compound  symmetry  system  observed  method  remark  result
Y8Sc24ON32  No. 1  no spin  -  r2SCAN  -  crystallographic density Dx 4.74 g/cm³; crystal binding energy relative to isolated atoms 6.45 eV atom⁻¹
delafossite AgInO2  R-3m  (01-12) surface  -  the study of adsorption in HSE06+D4 (starting from r²SCAN's structures)  at this coverage  HSE06-D4 adsorption energy of OH 1.841 eV
chalcopyrite CuGaS2  -  -  band gap 2.4 eV (chalcopyrite, direct)  DD-r²SCANH with spin-orbit coupling  -  calculated Eg 2.22 eV
BaSr7Mn2Ti6O24  Amm2  -  -  r²SCAN+U  -  incompressibility 181 GPa